DFT results

According to GGA-PBEsol, HfTi₇N₄ (space group Imm2, no. 44) has a density of states within about 0.4 eV of the Fermi level of 0.498 states/eV per atom. At the HSE06 level, a (101̄0)-oriented surface of Zr₃CuAl₃Si₂ (space group P6̄2m, no. 189) (11.6 Å thick film) shows a density of states within about 0.2 eV of the Fermi level of 0.410 states/eV per atom. At the HSE06+D3 level, a sheet of BaSe2O5 (space group C2/c) (1 layer) shows a cleavage energy of 0.2 J/m². According to GGA-PBEsol, CsF₂ (space group I4/mmm, no. 139) has an elastic constant C33 of 129.3 GPa, an elastic constant C44 of 9.84 GPa, a Poisson's ratio (Hill average) of 0.241, a longitudinal speed of sound in a polycrystal of 3.034 km/s, a transverse speed of sound in a polycrystal of 1.773 km/s and an elastic Debye temperature of 214.1 K. At the r²SCAN level, a (110)-oriented surface of CoNiSi (space group Pnma, no. 62) (7.3 Å thick film) shows a net moment of 0.5 μB per atom. At the HSE06 level, a (100)-oriented surface of NiAl₂ (space group Immm, no. 71) (7.8 Å thick film) shows a density of states within about 0.2 eV of the Fermi level of 0.191 states/eV per atom. At the HSE06 level, LiScF₄ (space group I4₁/a, no. 88) shows a volume of 10 Å³ per atom. According to HSE06, Na substituting for Si in Hf₂Si (space group I4/mcm, no. 140) (substitution level 1/8) has a substitution energy of 5.7 eV.